At the rev-vdW-DF2 level, the reaction TiCpCl2* → TiCl2* + (Cp)* on Al-terminated Al3Ti(110) (remark: this method missed its lab check; DFT didn't follow the whole path; an earlier saddle may be higher) shows a transition-state energy relative to the adsorbed reactant of 1.39 eV.

At the HISS level, a Li–vacancy defect pair (Li_{Zn}–V_{In}) in InGaZnO4 in P2/m (with its cations ordered, on the In site with 6 O neighbours at a mean 2.19 Å, net spin 2 μB at charge 0 and 1 μB at charge -1) (remark: the same atoms are lower as another defect) shows a mass-weighted lattice relaxation ΔQ between the 0 and -1 charge states of 3.19 amu^½ Å and a largest shift in atomic position between the relaxed 0 and -1 charge states of 0.22 Å.

At the HSE06-D3(BJ)//r2SCAN+rVV10 level, the reaction Hf(SCH3)2* + 2 Cl* → Hf vacancy + HfCl2(SCH3)2(g) at a top Hf atom (originally bonded to 4 O and 3 Cl) on m-HfO2(-111) chlorinated to 9.2 Cl per nm² (1.31 nm² cell) (remark: not checked against measurements; includes the strain of a crowded layer; may include a rearrangement of the surface) shows an E_des of the etch product of 2.97 eV.

According to DFT (PBEsol), the band of the Mo-F stretch of F bonded to Mo (mixed with the bend of OH bonded to two Al; the higher in wavenumber of 2 such; one mode per cell) at the reacting site before the step O-H* + O-MoF5* → (O)2MoF4* + HF (earlier: MoF6 binds at O-H and loses F as HF) on hydroxylated α-Al2O3(0001) with a bridging OH density of 15.3 nm⁻² (1.4 nm² cell) (remark: not checked against measurements) has a per-cell infrared absorption intensity for light polarized normal to the surface of 67 km/mol.

According to binary-encounter-Bethe (BEB) theory on Hartree-Fock orbitals with an ωB97M-V threshold, gaseous AlMe(SH) (name: methyl(sulfanyl)aluminium) (remark: not checked against measurements) has a total EI cross section (50 eV) of 10.5 Å², a total EI cross section (70 eV) of 10.5 Å², a total EI cross section (100 eV) of 9.75 Å², a total EI cross section (200 eV) of 7.22 Å², a total EI cross section (500 eV) of 4.02 Å² and a total EI cross section (1000 eV) of 2.38 Å².

According to DFT (r2SCAN), O at the Σ5 [001] symmetric tilt grain boundary with (210) boundary plane in fcc Ir (1.21 solute atoms per nm²) (remark: this method missed its lab check) has a segregation energy at the most stable site, relative to the most stable site in bulk Ir (negative = bound) of -1.36 eV.

According to DFT (r2SCAN), a Sn atom occupying a Ru lattice site in RuAl in Pm-3m (remark: not checked against measurements; may not be converged with the cell's size) has a formation energy relative to the most stable Sn site in the extreme Ru-rich limit, where a native defect has zero formation energy of 1.68 eV, a formation energy relative to the most stable Sn site in the extreme Al-rich limit, where a native defect has zero formation energy of 0.00 eV and a formation energy above that of the most favorable Sn site, for chemical potentials at the middle of their allowed range of 0.73 eV.

According to DFT (LDA), tetragonal P42/nmc HfO2 with Lu and Ta substituting 6.25% and 6.25% of the cations, respectively (stress-free, one quasi-random Hf28Lu2Ta2O64 cell) (remark: the same calculation in r2SCAN+rVV10 missed its lab check; the tetragonal cell is distorted, and is tetragonal only on average) has a total energy difference with respect to the polar Pca2_1 polymorph of 57.6 meV per formula unit.

According to LAK + Boltzmann transport with a constant mean free path, Ta2Se in P4/nmm (r2SCAN structure) (remark: the same calculation in r2SCAN missed its lab check; without dispersion, so weakly bound layers or chains may lie too far apart; the mean Hall coefficient's sign depends on the scattering that is assumed; so anisotropic that a polycrystal's value can lie far from the mean) has an ordinary Hall coefficient R0 at 295 K in a weak field parallel to a (negative for electron-like carriers) of -6.27 ×10⁻¹⁰ m³/C, an ordinary Hall coefficient R0 in the low-field limit (T = 295 K, H ∥ c, negative for electrons) of -0.556 ×10⁻¹⁰ m³/C and an orientation-averaged normal Hall coefficient at 295 K (low field, negative for n-type conduction) of -4.36 ×10⁻¹⁰ m³/C.

At the rev-vdW-DF2 level, the reaction CH3C* → CH2C* + H* on Si-terminated ZrSi2(021) (axes c < a < b) (remark: this method missed its lab check) shows a transition-state energy relative to the adsorbed reactant of 0.81 eV.

According to ωB97M-V/SMD//B3LYP-D4, the aqueous Si(OH)2F-OSi(OH)3 + H2O2 reaction (Si–O cleaved, etchant O–O bond preserved, SiO2 cluster model) (3 further explicit waters, etchant at 1 mol/L, associative path) (remark: this method missed its lab check) has an electronic energy of the product complex relative to the isolated reactants of -27.7 kJ mol⁻¹.

According to harmonic transition-state theory on RPBE//rev-vdW-DF2, the reaction Ti(N(CH3)2)Cl* → Ti(N(CH3)2)* + Cl* on Al-terminated γ-TiAl(110) (remark: may include the slab's own magnetism) has a 200 °C forward rate constant, log10(k/s⁻¹) of 1.8, a 300 °C forward rate constant, log10(k/s⁻¹) of 3.6, a 400 °C forward rate constant, log10(k/s⁻¹) of 4.9 and a log10 of the reverse rate coefficient in s⁻¹ per surface site at 300 °C, for unit coverages of the reacting species of 12.6.